Calculated properties

1. zinc chromite in I4₁/amd, no. 141, neutral Zn vacancy (V(Zn)), 28-atom cell: PBE net spin magnetic moment per cell 0.000 Bohr magnetons, maximum site-projected spin moment 2.217 Bohr magnetons
2. Hf₂TiS₆ in C2/m, no. 12, nanosheet, 2 layers: HSE06 conduction band minimum below the vacuum level 5.28 eV
3. Mo₅As₄ in I4/m, no. 87, (110) surface, 13.7 Å film: PBE average nearest-neighbour interatomic distance 2.536 Å, slab thickness between the outermost nuclei 11.72 Å, minimum nearest-neighbour distance 2.501 Å
4. ordered FeSn₀.₅Ge₀.₅ in P-6m2, no. 187: PBE density of states N(E) averaged over approximately E_F ± 0.4 eV 0.865 states/eV per atom, DOS spin polarization near E_F -45.60 %, maximum site-projected spin moment 1.504 Bohr magnetons
5. fluorite-type CoSi2 in Fm-3m, neutral Si vacancy, 24-atom cell, Co-rich: PBEsol formation enthalpy 1.96 eV
6. TiTaAl₆ in P4/mmm, no. 123, Si substitutional on Al (Si(Al)) (next to 8 Al, 2 Ta and 2 Ti), 1 in 24: optB88-vdW (remark: doubtful: it includes the strain energy of another functional's geometry) substitution energy E_sub 0.25 eV
7. AuCu I, (110) surface, 12.0 Å film: PBE density of states N(E) averaged over approximately E_F ± 0.2 eV 0.372 states/eV per atom
8. Cs₂NaScF₆ in Fm-3m, no. 225, (110) surface, 12.1 Å film: HSE06 ionisation energy 9.24 eV
9. Cd₃ZnTeSe₃ in R3m, no. 160: PBE hole eff. mass (directional harmonic avg.) 0.157 m_e, VRH shear modulus G 16.45 GPa, Hill Young's modulus E_H 43.95 GPa, frequency of the highest optical mode at Γ in the computed cell 176.2 cm-1, formation energy referenced to the P-43m phases of Cd₃ZnSe₄ and Cd₃ZnTe₄ 11.54 meV per atom, Poisson's ratio (Voigt–Reuss–Hill average) 0.336
10. Sn4S5TeSe2 in Cm: r²SCAN lattice parameter a 13.06 Å, b-axis length 7.614 Å, c 7.578 Å
11. TaMo4 in Fmmm, (010) surface, 4.5 Å film: PBE average nearest-neighbour interatomic distance 2.573 Å, slab thickness between the outermost nuclei 2.396 Å, minimum nearest-neighbour distance 2.503 Å
12. Li₂TaNbO₆ in R3, no. 146, Zr substitutional on Ta (Zr(Ta)), 1 in 4: PBEsol calculated largest gap near E_F 3.456 eV, calculated gap between the highest occupied and lowest unoccupied levels 0.000 eV